According to transition-state theory on RPBE, a lone Mo ad-atom on Co(0001) (remark: the same calculation in r2SCAN+rVV10 missed its lab check on barriers; functionals disagree on its spin) has a Γ_hop per path in the easiest direction at 25 °C of 2.1e+07 s⁻¹, a Γ_hop per path in the easiest direction at 100 °C of 2.3e+08 s⁻¹, a Γ_hop per path in the easiest direction at 250 °C of 3.5e+09 s⁻¹ and a Γ_hop per path in the easiest direction at 400 °C of 1.6e+10 s⁻¹.
At the detailed balance with unit sticking on rev-vdW-DF2 level, Rh(211) with adsorbed CH3CHCH2 (remark: this method missed its lab check on binding energies) shows a base-10 logarithm of the desorption rate constant in s⁻¹ at 200 °C of -0.3, a base-10 logarithm of the desorption rate constant in s⁻¹ at 300 °C of 2.7 and a base-10 logarithm of the desorption rate constant in s⁻¹ at 400 °C of 4.8.